Calculated properties

[HSE06 + SOC] nitratine (NaNO3) (R-3c), holes (remark: The holes are so heavy that they may hop rather than move in bands, which the calculation assumes): thermoelectric power (TEP) at room temperature with doping of 1e+18 per cubic centimetre = 884 uV/K, thermoelectric power (TEP) at room temperature with doping of 1e+19 per cubic centimetre = 686 uV/K, thermoelectric power (TEP) at room temperature with doping of 1e+20 per cubic centimetre = 487 uV/K, thermoelectric power (TEP) at room temperature with doping of 1e+21 per cubic centimetre = 288 uV/K
[r²SCAN + SOC] cubic perovskite strontium metasilicate, electron transport: thermoelectric power (TEP) at room temperature with doping of 1e+18 per cubic centimetre = -354 uV/K, thermoelectric power (TEP) at room temperature with doping of 1e+19 per cubic centimetre = -169 uV/K, thermoelectric power (TEP) at room temperature with doping of 1e+20 per cubic centimetre = -48 uV/K
[r²SCAN + SOC] hafnium nitride chloride (HfNCl) (R3̄m), electron transport: thermoelectric power (TEP) at room temperature with doping of 1e+18 per cubic centimetre = -598 uV/K, thermoelectric power (TEP) at room temperature with doping of 1e+19 per cubic centimetre = -399 uV/K, thermoelectric power (TEP) at room temperature with doping of 1e+20 per cubic centimetre = -202 uV/K, thermoelectric power (TEP) at room temperature with doping of 1e+21 per cubic centimetre = -39 uV/K
[r²SCAN + SOC] Al3 Ca3 O14 Sb1 Si2 (P321), electron transport: thermoelectric power (TEP) at room temperature with doping of 1e+18 per cubic centimetre = -409 uV/K, thermoelectric power (TEP) at room temperature with doping of 1e+19 per cubic centimetre = -218 uV/K, thermoelectric power (TEP) at room temperature with doping of 1e+20 per cubic centimetre = -72 uV/K